DFT results

## amorphous indium zinc oxide with an atomic In:Zn ratio of 1:5, O atom (bonded to 1 In and 3 Zn; 2.60 Å from the defect) at an O vacancy holding two H (charge +2; as one H on metal and a hydroxyl; the missing O was bonded to 3 In; nearest metals In at 2.1 Å, In at 2.2 Å, In at 2.9 Å, Zn at 3.5 Å and In at 3.6 Å)
DFT-r2SCAN results
remark: such values missed their lab check; a learned potential made the glass; the sign means little, as η is near 1
¹⁷O NMR quadrupolar coupling parameter C_Q: -2.18 MHz
quadrupolar asymmetry parameter η_Q: 0.99

## a-In–Ga–Zn–O with cation ratio In:Ga:Zn = 2:1:1, O atom (bonded to 3 In and 1 Ga; 3.28 Å from the defect) at an O vacancy (charge 0; the missing O was bonded to 3 In; nearest metals In at 1.7 Å, In at 1.9 Å, In at 2.3 Å, In at 3.1 Å and Ga at 3.3 Å)
LAK on r²SCAN geometries results
remark: such values missed their lab check; a learned potential made the glass
¹⁷O NMR quadrupolar coupling parameter C_Q: -1.94 MHz

## a-In–Ga–Zn–O with cation ratio In:Ga:Zn = 4:2:3, O atom (bonded to 2 In and 1 Zn at 2.06 to 2.14 Å), defect-free, quenched sample 2
DFT-r2SCAN results
remark: such values missed their lab check; a learned potential made the glass
¹⁷O NMR quadrupolar coupling parameter C_Q: 4.69 MHz
quadrupolar asymmetry parameter η_Q: 0.78

## amorphous InGaZnO4 of low density (5.53 g/cm³), O atom (of a hydroxyl; neighbours Ga at 2.05 Å (which has 4 O), In at 2.30 Å (6 O), In at 2.39 Å (5 O); H at 0.987 Å; 0.99 Å from the defect) at an O vacancy holding two H (charge +2; as one H on metal and a hydroxyl; the missing O was bonded to 2 In, 1 Ga and 1 Zn; nearest metals Ga at 1.7 Å, Zn at 2.0 Å, In at 2.6 Å, In at 2.9 Å and Ga at 3.1 Å)
LAK on r²SCAN geometries results
remark: such values missed their lab check; a learned potential made the glass
¹⁷O NMR quadrupolar coupling parameter C_Q: -5.72 MHz
quadrupolar asymmetry parameter η_Q: 0.25